First-principles data

Ti6IrBi (Pm-3, no. 200), under an applied pressure of 6 GPa
functional: r2SCAN+SOC
density of states within about 0.2 eV of the Fermi level: 0.973 states/eV per atom

VRu3 (Pm-3m, no. 221), same cell size and shape as VCo3
functional: DFT-LDA
density of states within about 0.2 eV of the Fermi level: 0.813 states/eV per atom
mean Fermi velocity: 6.126 10⁵ m/s